Simulation summary

r²SCAN run on Na4SnO4 (P-1) finished: density = 3.42 g/cm³, formation energy with respect to competing phases = 26 meV/atom, E_coh = 3.81 eV/atom
r2SCAN+rVV10 run on ZnIn2Se4 (No. 82) finished: density = 5.40 g/cm³, formation energy with respect to competing phases = -20 meV/atom, E_coh = 3.26 eV/atom [measured: density 5.44 g/cm³ (defect chalcopyrite)]
r²SCAN run on LuCuAs2 (P4/nmm) finished: density = 8.99 g/cm³, formation energy with respect to competing phases = 2 meV/atom, E_coh = 4.32 eV/atom, electronic density of states at the Fermi level N(E_F) = 0.20 per eV per atom
r²SCAN run on AgInSnS4 (No. 74) finished: density = 4.92 g/cm³, formation energy with respect to competing phases = -22 meV/atom, E_coh = 3.47 eV/atom [measured: AgInSnS4 (cubic, Fd-3m): density 4.91 g/cm³]
r²SCAN run on Na3MgTl4 (No. 139) finished: density = 7.24 g/cm³, formation energy with respect to competing phases = 18 meV/atom, E_coh = 1.79 eV/atom, electronic density of states at the Fermi level N(E_F) = 0.49 per eV per atom
r²SCAN run on YAuIn2 (I4/mmm) finished: density = 9.30 g/cm³, formation energy with respect to competing phases = 33 meV/atom, electronic density of states at the Fermi level N(E_F) = 0.33 per eV per atom
r²SCAN run on ThFe4Co (No. 187) finished: density = 9.39 g/cm³, formation energy with respect to competing phases = 64 meV/atom, E_coh = 4.91 eV/atom, electronic density of states at the Fermi level N(E_F) = 0.63 per eV per atom
GGA-PBEsol run on Y3Co2Ge3 (No. 63) finished: density = 6.81 g/cm³, formation energy with respect to competing phases = -1 meV/atom, electronic density of states at the Fermi level N(E_F) = 0.64 per eV per atom
r²SCAN run on Er4GeTe3 (No. 65) finished: density = 8.49 g/cm³, formation energy with respect to competing phases = 6 meV/atom, electronic density of states at the Fermi level N(E_F) = 0.35 per eV per atom
r²SCAN run on Hf2CuGe4 (Cmcm) finished: density = 10.03 g/cm³, formation energy with respect to competing phases = -7 meV/atom, E_coh = 5.04 eV/atom, electronic density of states at the Fermi level N(E_F) = 0.26 per eV per atom
r2SCAN+rVV10 run on Tb5SnTe5 (No. 12) finished: density = 7.37 g/cm³, formation energy with respect to competing phases = -17 meV/atom, electronic density of states at the Fermi level N(E_F) = 0.21 per eV per atom
r²SCAN run on CdPt3O6 (No. 65) finished: density = 11.23 g/cm³, formation energy with respect to competing phases = -60 meV/atom, E_coh = 4.35 eV/atom